Calculated properties

orthorhombic ordered Pd₂Sb₀.₅As₀.₅ (Cmc2₁) by r²SCAN -> interband ε2 (3 eV) 11, interband ε2 (5 eV) 6.6
orthorhombic RhPdB (Fdd2) by r²SCAN -> mean Bader basin volume (Rh) 14.3 Å³, mean Bader basin volume (Pd) 15.1 Å³, mean Bader basin volume (B) 6.8 Å³
orthorhombic Cr₅Rh₆Cu (Immm) by r²SCAN -> resistivity times mean free path along worst axis 16.3 ×10⁻¹⁶ Ω m²
cubic ScHfRhCu (F4̄3m) by r²SCAN -> wavelength (dip in reflectance) 460 nm, reflectance (dip in reflectance) 28 %
orthorhombic Ca₃Mg₄Ag₄ (Immm) by r²SCAN -> plasma frequency 4.55 eV, rms Fermi velocity 6.51 ×10⁵ m/s, resistivity times mean free path 16.7 ×10⁻¹⁶ Ω m², lowest plasma frequency 4.09 eV, highest plasma frequency 5.00 eV, resistivity times mean free path along best axis 14.8 ×10⁻¹⁶ Ω m²
Ba8Mg2Au (C2/m) by r²SCAN -> elastic constant (C11) 20.4 GPa, elastic constant (C12) 9.0 GPa, elastic constant (C13) 9.2 GPa, elastic constant (C22) 21.6 GPa, elastic constant (C23) 7.2 GPa, elastic constant (C33) 23.4 GPa
rhombohedral K₄Ce₃TiS₈ (R3̄m) by r2SCAN+rVV10 -> magnetic moment 0.25 μB per atom
orthorhombic CuGa₂Al₆ (Immm) by r²SCAN -> states at the Fermi level per eV per atom of its element (Cu 3d) 0.071, states at the Fermi level per eV per atom of its element (Ga 4s) 0.050, states at the Fermi level per eV per atom of its element (Ga 4p) 0.14, states at the Fermi level per eV per atom of its element (Al 3p) 0.17